Computed values

With harmonic transition-state theory on RPBE//rev-vdW-DF2, we obtain for the reaction Mo(C6H6)2* → Mo(C6H6)* + C6H6* on Mo(111) (remark: the path may rise further; only an estimate, as no saddle converged) a base-10 logarithm of the per-site reverse rate constant in s⁻¹ at 300 °C and unit coverages of -32.2 and a log10 γ at 300 °C, γ = reaction probability per gas-surface collision of -18.9.

With harmonic transition-state theory on r2SCAN+rVV10//rev-vdW-DF2, we obtain for the reaction H2* → 2 H* on Ru(10-15) precovered with 1.8 chd per nm² (1.69 nm² cell, chd: 1,3-cyclohexadiene) (remark: the same calculation in rev-vdW-DF2 missed its lab check on clean surfaces' barriers) a base-10 logarithm of the per-site reverse rate constant in s⁻¹ at 300 °C and unit coverages of 6.3 and a base-10 logarithm of the reaction probability per incident gas molecule at 300 °C, if not blocked by the layer of 0.0.